formula; system; functional; remark; result
dimerized (100) face of Si0.5Ge0.5 (2×1 reconstruction, every dimer atom singly Cl-terminated); reaction Cl* + Si3H8 → H* + SiH(SiH3)2Cl, lateral cell area: 1.22 nm²; r2SCAN+rVV10; "this method missed its lab check on barriers; one random arrangement of the alloy"; "reaction barrier from the adsorbed state 1.42 eV; energy of the transition state with respect to the separated reactants 1.10 eV"
clean (010) surface of orthorhombic NiSi (Pnma, b < a and b < c); "reaction [C6H5N]H* + Ru(EtCp)2 → [C6H5N]Ru(EtCp)* + EtCpH (Ru(EtCp)2 = bis(ethylcyclopentadienyl)ruthenium) at a full inhibitor layer of aniline (bound by aniline → C6H6N* + H*; 2.7 per nm²), less one molecule per cell,, lateral cell area: 1.13 nm²"; rev-vdW-DF2//r2SCAN+rVV10; "not checked against measurements; crowded by its periodic images; from a constrained structure, not a true saddle; the slab has a lower form"; reaction barrier from the adsorbed state 4.06 eV
a-HfO2 with a surface OH coverage of 6.7 per nm²; reaction O-H* + CoCp2 → O-Co(C5H5)* + CpH (CoCp2 = bis(cyclopentadienyl)cobalt), lateral cell area: 1.19 nm²; optB88-vdW//r2SCAN+rVV10; "r2SCAN+rVV10 missed its lab check on barriers; a spin crossing wasn't calculated; one patch of a glass that a learned potential made"; "reaction barrier from the adsorbed state 1.44 eV; energy of the transition state with respect to the separated reactants 0.28 eV"
Ru(0001) with 1 ML of H in fcc hollow sites; reaction MoOCl4 → MoCl4* + O*, lateral cell area: 1.01 nm²; optB88-vdW//r2SCAN+rVV10; "r2SCAN+rVV10 missed its lab check on barriers; crowded by its periodic images; the adsorbed molecule is an ion"; reaction barrier from the adsorbed state 1.75 eV
bare C54-TiSi2(001) slab; "reaction Ru(PhEt)(Et-chd) → C16H21Ru* + H* (by C-H scission, with further changes of bonds; Ru(PhEt)(Et-chd) = (1-ethyl-1,4-cyclohexadiene)(ethylbenzene)ruthenium), lateral cell area: 1.57 nm²"; r2SCAN+rVV10; "this method missed its lab check on barriers; a lower path may exist; crowded by its periodic images; other bonds change too; the adsorbed molecule has a nearly broken bond; the slab has a lower form"; reaction barrier from the adsorbed state 0.79 eV
H/Si(110) (1 H on each first-layer Si); reaction Si3H8 → SiH(SiH3)2* + H* (opening one of the surface's Si-Si bonds), lateral cell area: 1.25 nm²; rev-vdW-DF2//r2SCAN+rVV10; r2SCAN+rVV10 missed its lab check on barriers; "reaction barrier from the adsorbed state 2.40 eV; energy of the transition state with respect to the separated reactants 2.04 eV"
hydroxylated wurtzite ZnO(0001), with 5.6 bridging OH per nm²; reaction SiMe3(NMe2) → SiMe3* + NMe2* (SiMe3(NMe2) = (dimethylamino)trimethylsilane), 1.08 nm² cell; r2SCAN+rVV10; "this method missed its lab check on barriers; a lower path may exist; an unconfirmed saddle; includes a rearrangement of the surface; the polar slab has an unscreened field; the saddle may be that of another motion"; reaction barrier from the adsorbed state 0.71 eV
hydroxylated (-111) surface of monoclinic ZrO2, with 4.5 bridging OH groups per nm²; reaction O-H* + Mo(cht)(CO)3 → O-Mo(CO)3(cht·H)* (Mo(cht)(CO)3 = tricarbonyl(cycloheptatriene)molybdenum), lateral cell area: 1.33 nm²; HSE06-D3(BJ)//r2SCAN+rVV10; "r2SCAN+rVV10 missed its lab check on barriers; a lower, reacted state exists; includes a rearrangement of the surface"; reaction barrier from the adsorbed state 0.80 eV
a-WO3 with 4.1 OH/nm² (W native oxide model); "reaction C2H5O* + H2O → EtOH + OH* at a full inhibitor layer of ethanol (bound by EtOH + OH* → C2H5O* + H2O; 3.4 per nm²), lateral cell area: 1.46 nm²"; HSE06-D3(BJ)//r2SCAN+rVV10; "r2SCAN+rVV10 missed its lab check on layers' densities and losses; a lower path may exist; one patch of a glass that a learned potential made"; "reaction barrier from the adsorbed state 1.76 eV; energy of the transition state with respect to the separated reactants 1.27 eV"
clean distorted cubic-phase TaN(100); "reaction HfCp2Cl2 → C10H9Cl2Hf* + H* (by C-H scission, with the H going to the surface's N; HfCp2Cl2 = dichlorobis(cyclopentadienyl)hafnium), lateral cell area: 1.54 nm²"; RPBE//r2SCAN+rVV10; "r2SCAN+rVV10 missed its lab check on barriers; a structure isn't fully relaxed; its electronic state is in doubt; the ideal slab's distortion is peculiar to this cell"; "reaction barrier from the adsorbed state 0.83 eV; energy of the transition state with respect to the separated reactants 0.76 eV"
(101)-oriented α-cristobalite SiO2 capped with 4.9 OCH3 per nm² of surface; reaction OMe* + MoCl5 → Cl* + MoCl4(OMe), lateral cell area: 1.63 nm²; rev-vdW-DF2//r2SCAN+rVV10; "r2SCAN+rVV10 missed its lab check on barriers; an approximate top, which may be no true saddle"; "reaction barrier from the adsorbed state 1.19 eV; energy of the transition state with respect to the separated reactants 0.58 eV"
bare TiN(100); reaction NiCp2 → Ni(C5H5)* + C5H5* (NiCp2 = bis(cyclopentadienyl)nickel), 1.16 nm² cell; r2SCAN+rVV10; "this method missed its lab check on barriers; from a constrained structure, not a true saddle; the adsorbed molecule has a nearly broken bond"; reaction barrier from the adsorbed state 0.42 eV
clean Cu(111); "reaction C2H5S2* → C2H5S* + S* at a full inhibitor layer of 1,2-ethanedithiol (bound by ethanedithiol → C2H5S2* + ½ H2; 6.1 per nm²), lateral cell area: 1.48 nm²"; rev-vdW-DF2//r2SCAN+rVV10; "r2SCAN+rVV10 missed its lab check on layers' densities and losses; a surface atom is also pulled from its site"; reaction barrier 1.08 eV
amorphous Ta2O5 carrying chemisorbed O-Ru(EtCp)* (from Ru(EtCp)(NC4H4) + O-H*, pyrrole eliminated), 4.7 OH per nm²; reaction Ru(EtCp)* + H2 → RuH(EtCp)* + H* (with that H on an atom that held the fragment), lateral cell area: 1.27 nm²; HSE06-D3(BJ)//r2SCAN+rVV10; "not checked against measurements; one patch of a glass that a learned potential made; the slab has a lower form"; "reaction barrier from the adsorbed state 1.27 eV; energy of the transition state with respect to the separated reactants 0.90 eV; energy change of reaction from isolated reactants to adsorbed products 0.48 eV"
clean W(110); "reaction C4H9S* + H2O → BuSH + OH* at a full inhibitor layer of butanethiol (bound by BuSH → C4H9S* + ½ H2; 6.1 per nm²), lateral cell area: 1.48 nm²"; optB88-vdW//r2SCAN+rVV10; "r2SCAN+rVV10 missed its lab check on layers' densities and losses; includes a rearrangement of the surface"; reaction barrier from the adsorbed state 0.41 eV
a-TiO2 (4.1 OH/nm²) after the reaction O-H* + Mo(NtBu)2(NMe2)2 → O-Mo(NtBu)2(NMe2)* + HNMe2; reaction Mo(NtBu)2(NMe2)* + H2 → MoH(NtBu)2* + HNMe2 (with further changes of bonds), lateral cell area: 1.46 nm²; ωB97M-V//r2SCAN+rVV10; "not checked against measurements; one patch of a glass that a learned potential made; other bonds change too; the precursor's own reaction is doubtful"; "reaction barrier from the adsorbed state 0.44 eV; energy of the transition state with respect to the separated reactants 0.21 eV; energy change of reaction from isolated reactants to adsorbed products -1.01 eV; reaction energy to the fully separated products, referenced to the separated reactants 0.12 eV; desorption energy of the gaseous by-product 1.12 eV"
bare Rh(111); "reaction MoCl5 → MoCl4* + Cl* at a full inhibitor layer of butanethiol (bound by BuSH → C4H9S* + ½ H2; 7.0 per nm²), 0.99 nm² cell"; optB88-vdW//r2SCAN+rVV10; "not checked against measurements; a structure isn't fully relaxed; a surface atom is drawn up, over an unknown barrier; from a constrained structure, not a true saddle; its electronic state is in doubt; r2SCAN+rVV10's magnetism here may be an artefact; the adsorbed precursor is ionized, so this holds only at about one per cell"; reaction barrier from the adsorbed state 4.73 eV
bare Mo(110); "reaction CoCp2 → C10H9Co* + H* (by C-H scission; CoCp2 = bis(cyclopentadienyl)cobalt), 1.12 nm² cell"; r2SCAN+rVV10; "this method missed its lab check on barriers; crowded by its periodic images; the adsorbed molecule has a nearly broken bond"; reaction barrier from the adsorbed state 0.49 eV
β-Si3N4(0001) with 6.0 OH and 6.0 NH per nm², carrying the product of O-H* + Mo(MeCp)(CO)2(NO) → O-Mo(CO)2(NO)* + MeCpH; reaction Mo(CO)2(NO)* + H2 → Mo(CO)(NO)(H2)* + CO, 1.50 nm² cell; optB88-vdW//r2SCAN+rVV10; "not checked against measurements; a higher saddle may lie on the way; the precursor's own reaction is doubtful; the saddle may be that of another motion; the slab has a lower form"; "reaction barrier from the adsorbed state 1.33 eV; energy of the transition state with respect to the separated reactants 1.13 eV"
Cu2O(100) with 5.6 bridging OH per nm² (a model of copper's native oxide), carrying the product of Mo(cht)(CO)3 → Mo(cht)(CO)2* + CO; reaction Mo(cht)(CO)2* + H2 → MoH(CO)2(cht·H)*, lateral cell area: 1.43 nm²; optB88-vdW//r2SCAN+rVV10; "not checked against measurements; the reference surface relaxed to a lower form"; "reaction barrier from the adsorbed state 1.25 eV; energy of the transition state with respect to the separated reactants 1.13 eV; energy change of reaction from isolated reactants to adsorbed products 0.57 eV"
a-Al2O3 with a surface OH coverage of 7.2 per nm²; "reaction SiMe2(NMe2)2 → SiMe2(NMe2)* + NMe2* (with one of the surface's OH pulled off it and onto the Si in the product's settled form, so that the unit has no bond to the surface; SiMe2(NMe2)2 = bis(dimethylamino)dimethylsilane), lateral cell area: 1.11 nm²"; optB88-vdW//r2SCAN+rVV10; "r2SCAN+rVV10 missed its lab check on barriers; one patch of a glass that a learned potential made; other bonds change too; the saddle covers only part of the step; the slab has a lower form"; "reaction barrier from the adsorbed state 1.80 eV; energy of the transition state with respect to the separated reactants 0.23 eV"
Ge(100)-(2×1):H with one H per dimer atom; reaction Ge-H* + SnCl4 → Ge-SnCl3* + HCl, lateral cell area: 1.28 nm²; r2SCAN+rVV10; "this method missed its lab check on barriers; an approximate top, which may be no true saddle"; "reaction barrier from the adsorbed state 1.09 eV; energy of the transition state with respect to the separated reactants 0.65 eV"
wurtzite CoO(0001) with 5.7 bridging OH per nm² (a model of cobalt's native oxide); reaction O-H* + Hf(NO3)4 → O-Hf(NO3)3* + HNO3, 1.40 nm² cell; rev-vdW-DF2//r2SCAN+rVV10; "r2SCAN+rVV10 missed its lab check on barriers; a lower path may exist; includes a rearrangement of the surface; the adsorbed molecule has a nearly broken bond; this method nearly closes the oxide's gap"; reaction barrier from the adsorbed state 1.18 eV
amorphous InGaZnO4 with 6.9 OH per nm²; reaction O-H* + MoOCl4 → O-MoOCl3* + HCl, 1.16 nm² cell; ωB97M-V//r2SCAN+rVV10; "r2SCAN+rVV10 missed its lab check on barriers; a higher saddle may lie on the way; an unconfirmed saddle; includes a rearrangement of the surface; one patch of a glass that a learned potential made; the adsorbed molecule has a nearly broken bond; the slab has a lower form"; reaction barrier from the adsorbed state 1.92 eV